DFT results

crystal  case  functional  remark  shortest bond length O-In [Å]  longest bond length O-In [Å]  bond length O-Si (to the adsorbate) [Å]
bixbyite (Ia-3) In2O3 with a hydroxylated (111) face carrying bridging OH at an areal density of 3.4 nm⁻²  surface O atom (bonded to 3 In, and to Si of the adsorbate; 0.3 Å below the adsorbate-free surface's top heavy atom) beside the adsorbed product of the step O-H* + Si2Cl6 → O-Si(SiCl3)Cl2* + HCl (SiCl3 = trichlorosilyl), areal coverage of 0.56 per square nanometer  r2SCAN+rVV10  the product may have lower forms  2.23  2.42  1.65